Computed values

According to DFT-r2SCAN, an O atom (bonded to 2 In, 1 Ga and 1 Zn; to 2 In and 1 Zn without the defect; 3.97 Å from the defect) at interstitial H (charge -1; as H on metal; nearest metals Zn at 1.6 Å, In at 2.0 Å, Zn at 2.5 Å, Zn at 2.5 Å and Ga at 3.0 Å) in amorphous InGaZnO4 (remark: such values missed their lab check; a learned potential made the glass; usually not the lowest form at this charge; the sign means little, as η is near 1) has a ¹⁷O quadrupolar coupling constant C_Q of 1.88 MHz and an EFG asymmetry parameter η of 0.98.